First-principles data

r²SCAN run on Al₃ZnPd (Cmce, No. 64) finished: Re(ε) at 633 nm = -18, Im(ε) at 633 nm = 46
r²SCAN run on Y2Zn7Al (P-4m2) finished: Re(ε) at 633 nm = -2.6, Im(ε) at 633 nm = 11
r²SCAN run on In₅AuCa₆ (Cmmm, No. 65) finished: Re(ε) at 633 nm = -8.4, Im(ε) at 633 nm = 12
r²SCAN run on Sc₆P₂SeS₃ (C2/m, No. 12) finished: Re(ε) at 633 nm = 0.43, Im(ε) at 633 nm = 2.4
r²SCAN+rVV10 run on ScSe₂S (Cmcm, No. 63) finished: Re(ε) at 633 nm = -6.4, Im(ε) at 633 nm = 3.1
r²SCAN run on SrZrPt (P4/nmm) finished: Re(ε) at 633 nm = -0.74, Im(ε) at 633 nm = 18
r²SCAN run on Pt₂Ni₃Sc₄ (C2/m, No. 12) finished: Re(ε) at 633 nm = 0.07, Im(ε) at 633 nm = 15
r²SCAN run on AlGaCr₆ (Pm3̄, No. 200) finished: Re(ε) at 633 nm = 10, Im(ε) at 633 nm = 19
r²SCAN run on In₂Pt₂Ba (I4/mmm, No. 139) finished: Re(ε) at 633 nm = -10, Im(ε) at 633 nm = 11
r²SCAN run on RhY₃Ge₃ (C2/m, No. 12) finished: Re(ε) at 633 nm = 6.1, Im(ε) at 633 nm = 12
r²SCAN run on Ga₂Zn₃Ba₃ (Cmcm, No. 63) finished: Re(ε) at 633 nm = 1.9, Im(ε) at 633 nm = 12
r²SCAN run on Zn₂Rh₃Si (Cmmm, No. 65) finished: Re(ε) at 633 nm = 2.7, Im(ε) at 633 nm = 18